Formula  Space group  Case  Theory  Remark  N(E) within ~0.4 eV of EF [states/eV per atom]
NbSi₃C₄  P3m1  neutral Si monovacancy (V_{Si}) (site 3 of 3), periodic cell with 32 atoms  DFT (LDA)  -  0.291
TaNbTe4  P-6m2  -  DFT (LDA)  doubtful  0.780
Al₂NP  R3̄m  C replacing N (C_{N}), 14.3% C doping  r2SCAN+D4  -  0.148
CdO  Fm-3m  -  DFT-r2SCAN  doubtful  0.033